DFT results

crystal	case	functional	shortest distance from the molecule's H to the surface's Ti [Å]	net Bader charge of the adsorbed molecule [e]
bare TiN(100) surface	H2 adsorbed on a full inhibitor layer of pyridine (bound by pyridine → C5H4N* + ½ H2; 4.5 per nm²), surface cell area 1.78 nm²	r²SCAN+rVV10	2.16	-0.03